Within PET-MAD scaled to r2SCAN+rVV10, in a cluster expansion on structures that the potential relaxed and DFT didn't, ThBeSi (space group P$\bar{6}$m2) (pair: Be Si) is found to have a critical temperature for disordering from a machine-learned interatomic potential's cluster expansion, scaled to density functional theory of 2303 K, a complete disordering temperature (MLIP-based cluster expansion, scaled to DFT) of 2535 K, an antisite defect fraction x$_{AS}$(1000 K) from a DFT-scaled MLFF cluster expansion of 0.0 % and a DFT-scaled ordering energy (ML potential cluster expansion) of 140 meV per atom.
CuGaGe$_2$P$_4$ (space group I$\bar{4}$) (pair: Ga Ge) was studied in PET-MAD scaled to r2SCAN, in a cluster expansion on structures that the potential relaxed and DFT didn't, where its critical temperature for disordering from a machine-learned interatomic potential's cluster expansion, scaled to density functional theory equals 734 K, its complete disordering temperature (MLIP-based cluster expansion, scaled to DFT) equals 1279 K, its antisite defect fraction x$_{AS}$(1000 K) from a DFT-scaled MLFF cluster expansion equals 58.5 % and its DFT-scaled ordering energy (ML potential cluster expansion) equals 21 meV per atom.
GeSi2N4 (space group Fd-3m) (pair: Ge Si) was studied in PET-MAD scaled to r2SCAN, in a cluster expansion on structures that the potential relaxed and DFT didn't, where its critical temperature for disordering from a machine-learned interatomic potential's cluster expansion, scaled to density functional theory equals 3080 K, its antisite defect fraction x$_{AS}$(1000 K) from a DFT-scaled MLFF cluster expansion equals 1.6 % and its DFT-scaled ordering energy (ML potential cluster expansion) equals 71 meV per atom.
Within PET-MAD scaled to r2SCAN, in a cluster expansion on structures that the potential relaxed and DFT didn't, NbTc$_2$Ge (space group Fm$\bar{3}$m) (pair: Ge Nb) is found to have a critical temperature for disordering from a machine-learned interatomic potential's cluster expansion, scaled to density functional theory of 820 K, a complete disordering temperature (MLIP-based cluster expansion, scaled to DFT) of 870 K, an antisite defect fraction x$_{AS}$(1000 K) from a DFT-scaled MLFF cluster expansion of 48.8 % and a DFT-scaled ordering energy (ML potential cluster expansion) of 32 meV per atom.
ZrBeSi (space group P63/mmc) (pair: Be Si) was studied in PET-MAD scaled to r2SCAN+rVV10, in a cluster expansion on structures that the potential relaxed and DFT didn't, where its critical temperature for disordering from a machine-learned interatomic potential's cluster expansion, scaled to density functional theory equals 2590 K, its complete disordering temperature (MLIP-based cluster expansion, scaled to DFT) equals 2700 K, its antisite defect fraction x$_{AS}$(1000 K) from a DFT-scaled MLFF cluster expansion equals 0.0 % and its DFT-scaled ordering energy (ML potential cluster expansion) equals 164 meV per atom.